{"compound": "NaCo(SO4)2", "space_group": "No. 12", "method": "r²SCAN+U shifted to the HSE06 gap", "refractive index at 589 nm for light polarized along c": 1.94, "n (λ = 589 nm, E at 8° to b)": 2.10, "refractive index nearly perpendicular to (100) at a wavelength of 589 nm": 2.15}
{"compound": "Cs4NdAc3S8 (cesium neodymium actinium sulfide)", "space_group": "No. 166", "method": "r²SCAN+rVV10 shifted to the HSE06 gap", "refractive index at 589 nm (E ⊥ c)": 2.21, "refractive index at 589 nm for light polarized along c": 2.13}
{"compound": "BiAl2Te4", "space_group": "P4/nnc", "method": "r²SCAN+rVV10 shifted to the HSE06 gap", "refractive index at 589 nm (E ⊥ c)": 3.90, "refractive index at 589 nm for light polarized along c": 3.28}
{"compound": "Tl2ICl", "space_group": "R3m", "method": "r²SCAN shifted to the HSE06 gap + SOC", "refractive index at 589 nm (E ⊥ c)": 2.46, "refractive index at 589 nm for light polarized along c": 2.65}
{"compound": "C4H12F2Ga2N2O8P2", "space_group": "No. 2", "method": "r²SCAN+rVV10 shifted to the HSE06 gap", "n (λ = 589 nm, E at 29° to b)": 1.62, "refractive index at 589 nm at 7° to the c axis": 1.62, "real part of the refractive index at 589 nm with the electric field 25° off the a axis": 1.63}
{"compound": "Cu3(TeO3)2Br2", "space_group": "No. 12", "method": "r²SCAN+rVV10 shifted to the HSE06 gap", "real part of the refractive index at 589 nm with the electric field 50° off the a axis": 1.92, "refractive index at 589 nm at 32° to the c axis": 2.27, "b-axis refractive index at 589 nm": 2.35}
{"compound": "C10H16N2O8", "space_group": "No. 2", "method": "r²SCAN+rVV10 shifted to the HSE06 gap", "n (λ = 589 nm, E at 7° to b)": 1.50, "real part of the refractive index at 589 nm with the electric field 11° off the a axis": 1.65, "RI at 589 nm (close to the ab-plane normal)": 1.92}
{"compound": "CsMn3O6 (cesium manganese oxide)", "space_group": "No. 5", "method": "r²SCAN+U shifted to the HSE06 gap", "refractive index at 589 nm at 6° to the c axis": 1.88, "refractive index nearly perpendicular to (100) at a wavelength of 589 nm": 2.18, "b-axis refractive index at 589 nm": 2.28}
{"compound": "In5P3S3", "space_group": "No. 25", "method": "r²SCAN+rVV10 shifted to the HSE06 gap", "refractive index along the a axis at 589 nm": 2.93, "b-axis refractive index at 589 nm": 2.99, "refractive index at 589 nm for light polarized along c": 2.98}
{"compound": "TlCaYCl6 (thallium calcium yttrium chloride)", "space_group": "No. 163", "method": "r²SCAN shifted to the HSE06 gap + SOC", "refractive index at 589 nm (E ⊥ c)": 1.79, "refractive index at 589 nm for light polarized along c": 1.78}
{"compound": "PuBrCl2", "space_group": "Cc", "method": "r²SCAN+rVV10 shifted to the HSE06 gap", "real part of the refractive index at 589 nm with the electric field 8° off the a axis": 1.79, "b-axis refractive index at 589 nm": 1.83, "RI at 589 nm (close to the ab-plane normal)": 1.89}
{"compound": "ordered LiGa0.5Al0.5S2", "space_group": "No. 82", "method": "r²SCAN shifted to the HSE06 gap", "refractive index at 589 nm (E ⊥ c)": 2.15, "refractive index at 589 nm for light polarized along c": 2.17}